Calculated properties

* monoclinic Sr4P3N in Cm, #8: r2SCAN+SOC formation energy -0.93 eV atom⁻¹
* K2OsO2Br2Cl2 in Fmmm: DFT-r2SCAN formation energy -1.40 eV atom⁻¹
* monoclinic Zn2Si2SbAs3 in C2, #5: DFT-r2SCAN formation energy -0.20 eV atom⁻¹
* Rb2LiTcO4 in I-4: r2SCAN-L formation energy -1.77 eV atom⁻¹
* rhombohedral Ca2AuO2Br in R-3m, #166: DFT (LDA) (remark: doubtful: it includes the strain energy of another functional's geometry) formation energy -2.31 eV atom⁻¹
* tetragonal Sc4CS3 in I4/mmm, #139: DFT-r2SCAN formation energy -1.84 eV atom⁻¹
* cubic Sr2WAlO6 in Fm-3m, #225: DFT-PBEsol formation energy -2.83 eV atom⁻¹
* cubic Ti3Te in Pm-3m, #221: DFT-r2SCAN formation energy -0.34 eV atom⁻¹